Calculations on Cs2BaCl4 (space group No. 139) with PBEsol+D3 yield a mean electron effective mass of 0.43 electron masses. With r2SCAN, we obtain for Sr4OSe3 (space group No. 123) a lowest optical phonon at the zone centre (negative if imaginary) of -133.8 cm⁻¹, a mean electronic relative permittivity of 4.522, a long-wavelength refractive index (mean over directions) of 2.127 and a birefringence (extraordinary less ordinary index) of -0.013. Calculations on CdZn2Se3 (space group Cc) with HSE06 yield a lattice constant a of 7.153 Å, a lattice constant b of 12.42 Å, a lattice constant c of 7.137 Å, a density of 5.325 g/cm³, a mean distance to the nearest neighbour of 2.496 Å and a β of the conventional cell of 109.2 °. Calculations on VTa (space group No. 65) with HISS yield a density of states within about 0.2 eV of the Fermi level of 1.074 states/eV per atom and a mean Fermi velocity of 4.795 10⁵ m/s. Calculations on Ca2SiSe4 (space group No. 40) with PBEsol yield a formation energy of -1.33 eV per atom. With PBEsol0, we obtain for silicon dioxide (space group No. 20) (+4.5% uniaxial strain parallel to [001]) (remark: doubtful: the cell's symmetry or starting geometry may have kept it from a lower structure) a computed band gap of 8.09 eV. Measurements on unstrained SiO2 (amorphous, fused silica) find a band gap of 9.0 eV (298 K). With HSE06+D3, we obtain for HfPtSSe3 (space group No. 156) (+1.5% isotropic strain within the (0001) plane) (remark: without LO-TO splitting) a highest zone-center phonon frequency of 303 cm⁻¹. With HSE06+D3(BJ), we obtain for Bi2Sb2SeSTe4 (space group No. 10) a computed smallest direct gap of 0.227 eV. With r2SCAN, we obtain for Sr3CaS3O (space group No. 38) a volume of 24.7 Å³ per atom. With HSE06, we obtain for Cd2Hg2SeS2Te (space group No. 6) (-1% uniaxial strain parallel to [010]) a computed smallest direct gap of 0.269 eV. Calculations on AgCuHgGeSe4 (space group No. 82) (+1% isotropic strain within the (100) plane) with r2SCAN yield a lowest optical phonon at the zone centre (negative if imaginary) of 24.92 cm⁻¹. Calculations on MgHg2ZnTe4 (space group No. 115) with LDA (remark: without LO-TO splitting) yield a highest zone-center phonon frequency of 276 cm⁻¹. Calculations on Mg2SnSiAs4 (space group No. 82) with HISS yield a volume of 25.2 Å³ per atom. With r2SCAN-L, we obtain for Rh4Sn3Pb5 (space group No. 215) a volume of 23.7 Å³ per atom. With HSE06, we obtain for MgCd2ZnSe4 (space group Cm) a computed band gap of 2.04 eV. With HSE06, we obtain for Ba6ZrSe5S3 (space group No. 42) a computed band gap of 2.90 eV. Calculations on Sr2AlNbO6 (space group I4/m) (+1.2% uniaxial strain along [110]) with BEEF-vdW (remark: doubtful) yield a volume of 12.2 Å³ per atom. With LDA, we obtain for InGaSbP (space group No. 129) (remark: doubtful) a density of states within about 0.2 eV of the Fermi level of 0.360 states/eV per atom. With r2SCAN, we obtain for Ga2AsSb (space group No. 8) (remark: without LO-TO splitting) a highest zone-center phonon frequency of 255 cm⁻¹. With LAK, we obtain for MgTiPdIn (space group P4mm) (on the lattice of MgTiCuIn) a density of states within about 0.2 eV of the Fermi level of 0.780 states/eV per atom and a mean Fermi velocity of 3.170 10⁵ m/s. With HSEsol, we obtain for L12 Pt3Ni (space group No. 221) (remark: doubtful) a volume of 14.0 Å³ per atom. Calculations on ScZrTi2P2 (space group No. 107) with PBEsol+DMFT yield a largest lasting moment of a d shell in the paramagnet of 0.211 μB, a largest instantaneous moment of a d shell of 1.646 μB and a mass enhancement of the quasiparticles of 1.151. Calculations on Sc2Ge (space group No. 129) with HSE06 yield a formation energy of -0.79 eV per atom. Calculations on Au2RuBr6 (space group No. 148) with r2SCAN+rVV10 (remark: without LO-TO splitting) yield a highest zone-center phonon frequency of 226 cm⁻¹. With PBEsol, we obtain for Li2Ta2SeS3 (space group No. 156) (+1.5% uniaxial strain parallel to [1-100]) a lowest optical phonon at the zone centre (negative if imaginary) of 44.62 cm⁻¹, a mean electronic relative permittivity of 11.90 and a long-wavelength refractive index (mean over directions) of 3.450. Calculations on V2AuC (space group No. 160) with PET-OMAD-S (machine-learned potential) yield a shear modulus (Hill average) of 75.18 GPa, a Young's modulus (Hill average) of 200.2 GPa, an elastic constant C11 of 297.7 GPa, an elastic constant C12 of 138.0 GPa, an elastic constant C13 of 148.6 GPa and an elastic constant C33 of 313.2 GPa. With PBEsol, we obtain for LaScSe2 (space group No. 160) (lattice fixed to that of YScSe2) a resistivity at 300 K of 24.8 μΩ cm. Calculations on InAl3Sb4 (space group No. 121) with mBEEF yield a volume of 30.6 Å³ per atom. With PBEsol+D3, we obtain for Cu3In2GaTe6 (space group No. 8) (remark: doubtful: it includes the strain energy of another functional's geometry) an energy of mixing from CuGaTe2 and CuInTe2 in the R3m structure of -0.606 meV/atom. Calculations on Y3As2Bi (space group No. 164) (-0.8% isotropic strain within the (0001) plane) with PBEsol yield a volume of 25.5 Å³ per atom. With HSE06, we obtain for zinc-blende indium(III) phosphide (+0.8% uniaxial strain parallel to [110]) a computed smallest direct gap of 1.320 eV. Measurements on unstrained InP (sphalerite, F-43m) find a band gap of 1.35 eV (at Γ). With r2SCAN, we obtain for NbGa3 (space group I4/mmm) (+1.6% uniaxial strain along [001], other dimensions held) (remark: doubtful) a resistivity at 300 K of 26.6 μΩ cm.